{"formula": "(110) Ba₄CaAg surface", "sg": "P4/mmm", "case": "11.6 Å thick", "xc": "WC", "work function Φ [eV]": 0.88}
{"formula": "(112̄0) TaMoN₂ surface", "sg": "P3̄m1", "case": "8.6 Å thick", "xc": "r²SCAN", "surface energy per unit area [J m⁻²]": 2.53}
{"formula": "(112̄0) RuNi₃Cu₂ surface", "sg": "P3m1", "case": "7.6 Å thick", "xc": "HSE", "density of states within about 0.2 eV of the Fermi energy [states/eV per atom]": 0.339, "spin polarisation in the vicinity of the Fermi level [%]": -3.76, "maximum site-projected spin moment [Bohr magnetons]": 1.054}
{"formula": "KTiS₂", "sg": "R3̄m", "xc": "PET-MAD-S 1.6 (machine-learned potential)", "atomic volume [A^3/atom]": 20.4}
{"formula": "graphite (carbon)", "sg": "P6₃/mmc", "case": "substitutional Cl impurity (Cl_C) (site 2 of 2), x_Cl = 2.78%", "xc": "LC-ωPBE", "computed highest occupied to lowest unoccupied eigenvalue gap [eV]": 0.000}
{"formula": "(112̄0) CsLaTe₂ surface", "sg": "R3̄m", "case": "9.4 Å thick", "xc": "r²SCAN", "ionization potential [eV]": 4.42}
{"formula": "RbK2I3", "sg": "P-3m1", "xc": "PET-MAD-S 1.6 (machine-learned potential)", "enthalpy of formation [eV per atom]": -1.85}
{"formula": "Sc8CoAu5Cu2", "sg": "I4/mmm", "xc": "N12", "remark": "doubtful", "maximum site-projected spin moment [Bohr magnetons]": 0.219}
{"formula": "(010) Sc₂PtSn surface", "sg": "P2₁/m", "case": "8.8 Å thick", "xc": "r²SCAN", "average nearest-neighbour interatomic distance [Å]": 2.723, "slab thickness d between the centres of the outermost atoms [Å]": 7.170, "shortest nearest-neighbor distance [Å]": 2.564}
{"formula": "Ge₃Si", "sg": "R3m", "case": "neutral Si antisite on the Ge site (Si_Ge) (site 3 of 6), 72-atom host supercell", "xc": "r²SCANh", "computed widest gap in the density of states around EF [eV]": 1.237, "computed highest occupied to lowest unoccupied eigenvalue gap [eV]": 1.237}
{"formula": "CsNa₂TaS₄", "sg": "I4̄2m", "case": "Cd replacing Na (Cd_Na), 1 of 8 replaced", "xc": "RS-DDH", "computed widest gap in the density of states around EF [eV]": 2.688, "computed highest occupied to lowest unoccupied eigenvalue gap [eV]": 1.167, "total magnetic moment per cell [Bohr magnetons]": 1, "maximum site-projected spin moment [Bohr magnetons]": 0.218}
{"formula": "SrLaAuGe", "sg": "F4̄3m", "xc": "HISS", "density of states within about 0.4 eV of the Fermi energy [states/eV per atom]": 0.210}